Computed values

Formula; Space group; Case; Theory; Result
hexagonal Cu4Zn; P-6m2; Fe substitutional on Cu (Fe_Cu) (site 4 of 5), 12.5% Fe-doped; DFT (PBE); "lattice constant a 2.597 Å; c-axis length 21.09 Å; average distance from the impurity site to the 12 nearest atoms 2.589 Å; change in cell volume per atom -0.052 %"
orthorhombic VWN2; Imm2; -; DFT (PBE); "lattice constant a 2.829 Å; unit-cell parameter b 5.523 Å; c-axis length 4.880 Å; density ρ 11.45 g cm⁻³; mean distance to the closest neighbouring atom 2.126 Å; shortest interatomic distance 2.124 Å"
MgCd2ZnO4; Pm; As substituting for O (next to 1 Cd, 1 Mg and 2 Zn), 6.25% As; DFT (PBEsol); "lattice constant a 5.330 Å; unit-cell parameter b 3.506 Å; c-axis length 6.134 Å; average distance from the impurity site to the 4 nearest atoms 2.514 Å; change in cell volume per atom 4.013 %"
orthorhombic Zr2Ti2VN5; Imm2; -; DFT (PBEsol); "lattice constant a 3.065 Å; unit-cell parameter b 4.361 Å; c-axis length 15.29 Å; density ρ 6.486 g cm⁻³; mean distance to the closest neighbouring atom 2.131 Å; shortest interatomic distance 2.067 Å"
rutile HfO2; -; N substitutional on O (N_O), sublattice concentration 1/16; DFT (PBEsol); "lattice constant a 4.856 Å; c-axis length 3.221 Å; average distance from the impurity site to the 3 nearest atoms 2.137 Å; change in cell volume per atom 0.803 %"
8H-SiC; P63mc; Ga substitutional on Si (Ga_Si) (site 3 of 4), 3.12% Ga-doped; r2SCAN meta-GGA; "lattice constant a 3.082 Å; c-axis length 20.21 Å; average distance from the impurity site to the 4 nearest atoms 1.995 Å; change in cell volume per atom 0.608 %"
GeSiO4; C2221; -; DFT (PBE); "lattice constant a 7.179 Å; unit-cell parameter b 7.186 Å; c-axis length 7.119 Å; density ρ 2.979 g cm⁻³; mean distance to the closest neighbouring atom 1.655 Å; shortest interatomic distance 1.634 Å"
rhombohedral Ni4AuCuSn2; R-3m; Fe substitutional on Ni (Fe_Ni) (next to 1 Au, 3 Cu, 6 Ni and 4 Sn), 6.25% Fe-doped; DFT (PBEsol); "lattice constant a 4.230 Å; c-axis length 21.03 Å; average distance from the impurity site to the 14 nearest atoms 2.753 Å; change in cell volume per atom 0.300 %"
tetragonal W2B; I4/mcm; Re substitutional on W (Re_W), 25% Re-doped, under -2% (001) epitaxial strain; DFT (PBE); "lattice constant a 5.470 Å; c-axis length 4.822 Å; average distance from the impurity site to the 15 nearest atoms 2.744 Å; change in cell volume per atom -1.221 %"
trigonal TiMoS3Te; P3m1; -; PBE+D3(BJ); "lattice constant a 3.316 Å; c-axis length 12.08 Å"
monoclinic Si2GeSn; Cm; -; DFT (PBEsol); "lattice constant a 5.677 Å; unit-cell parameter b 5.129 Å; c-axis length 5.899 Å; density ρ 5.406 g cm⁻³; mean distance to the closest neighbouring atom 2.535 Å; ∠(a, c) of the conventional cell 117.7 deg"
rhombohedral Hf3SSe5; R3; -; r2SCAN+D3(BJ); "lattice constant a 6.447 Å; c-axis length 18.50 Å; density ρ 7.201 g cm⁻³; mean distance to the closest neighbouring atom 2.604 Å; average interlayer spacing 6.165 Å"